Calculated properties

compound & case & theory & remark & d$_{NN}$ of W [Å] \\
\hline
tungsten interstitial in amorphous GeSe & charge state +2, ground-state site in each structural model, averaged over models & DFT-r2SCAN & this method missed its lab check; a learned potential made the glass; charge or spin leaves the guest in some cells; an electronic state is unsure & 2.48 \\